Simulation summary

[r2SCAN+rVV10] TiV2O4 (#12): maximum atomic magnetic moment μ_max = 1.76 μB, magnetisation μ_0M = 0.00 T, energy of the lowest non-ferromagnetic order relative to the ferromagnetic state = -200 meV per magnetic atom
[r2SCAN+U] Nd8Cr7RuO24 (P-1) (remark: 4f moments left out): maximum atomic magnetic moment μ_max = 2.38 μB, magnetisation μ_0M = 0.05 T, energy of the lowest non-ferromagnetic order relative to the ferromagnetic state = -41 meV per magnetic atom
[r²SCAN] Ag7ZnCr8Zr8S32 (#42) (remark: the magnetic order is undecided): maximum atomic magnetic moment μ_max = 2.78 μB, magnetisation μ_0M = 0.00 T, Fermi-level spin polarization magnitude = 6 %, energy of the lowest non-ferromagnetic order relative to the ferromagnetic state = -3 meV per magnetic atom
[r²SCAN] Rb2IrF6 (P-3m1): maximum atomic magnetic moment μ_max = 0.52 μB, magnetisation μ_0M = 0.00 T, energy of the lowest non-ferromagnetic order relative to the ferromagnetic state = -1 meV per magnetic atom
[r2SCAN+rVV10] VSe2I2 (#12): maximum atomic magnetic moment μ_max = 1.30 μB, magnetisation μ_0M = 0.00 T, energy of the lowest non-ferromagnetic order relative to the ferromagnetic state = -47 meV per magnetic atom
[r²SCAN] CaFe6Al6 (#71): maximum atomic magnetic moment μ_max = 2.31 μB, magnetisation μ_0M = 0.75 T, Fermi-level spin polarization magnitude = 8 %, energy of the lowest non-ferromagnetic order relative to the ferromagnetic state = 11 meV per magnetic atom
[r2SCAN+rVV10] Zr3Al2 (P42/mnm) (remark: the magnetic order is undecided): maximum atomic magnetic moment μ_max = 0.08 μB, magnetisation μ_0M = 0.03 T, Fermi-level spin polarization magnitude = 7 %, energy of the lowest non-ferromagnetic order relative to the ferromagnetic state = 1 meV per magnetic atom
[r2SCAN+rVV10] manganese(III) oxychloride (#11): maximum atomic magnetic moment μ_max = 3.23 μB, magnetisation μ_0M = 0.00 T, energy of the lowest non-ferromagnetic order relative to the ferromagnetic state = -51 meV per magnetic atom
[r²SCAN] Bi2Mn2O7 (#122): maximum atomic magnetic moment μ_max = 2.49 μB, magnetisation μ_0M = 0.00 T, energy of the lowest non-ferromagnetic order relative to the ferromagnetic state = -22.1 meV per magnetic atom
[r2SCAN+rVV10] NiIrCl6 (#163): maximum atomic magnetic moment μ_max = 1.49 μB, magnetisation μ_0M = 0.07 T, energy of the lowest non-ferromagnetic order relative to the ferromagnetic state = 17 meV per magnetic atom
[r²SCAN] umangite (Cu3Se2) (remark: the magnetic order is undecided): maximum atomic magnetic moment μ_max = 0.12 μB, magnetisation μ_0M = 0.07 T, Fermi-level spin polarization magnitude = 25 %, energy of the lowest non-ferromagnetic order relative to the ferromagnetic state = 2 meV per magnetic atom
[r²SCAN] FeCoNi2 (#123): maximum atomic magnetic moment μ_max = 3.04 μB, magnetisation μ_0M = 1.60 T, Fermi-level spin polarization magnitude = 54 %, energy of the lowest non-ferromagnetic order relative to the ferromagnetic state = 127 meV per magnetic atom
[r²SCAN] Gd2Pd2Cd (P4/mbm): maximum atomic magnetic moment μ_max = 7.10 μB, magnetisation μ_0M = 0.00 T, Fermi-level spin polarization magnitude = 0.00 %, energy of the lowest non-ferromagnetic order relative to the ferromagnetic state = -13 meV per magnetic atom
[HSE06] Pb8Ti7VO24 (Pm-3m): maximum atomic magnetic moment μ_max = 0.78 μB, magnetisation μ_0M = 0.00 T
[r2SCAN+rVV10] Y3Te2 (#164) (remark: the magnetic order is undecided): maximum atomic magnetic moment μ_max = 0.14 μB, magnetisation μ_0M = 0.04 T, Fermi-level spin polarization magnitude = 42 %, energy of the lowest non-ferromagnetic order relative to the ferromagnetic state = 3 meV per magnetic atom
[r2SCAN+U] Na12Co4SiO4(CO3)4(PO4)3 (#1) (remark: the magnetic order is undecided): maximum atomic magnetic moment μ_max = 2.89 μB, magnetisation μ_0M = 0.02 T, energy of the lowest non-ferromagnetic order relative to the ferromagnetic state = -4 meV per magnetic atom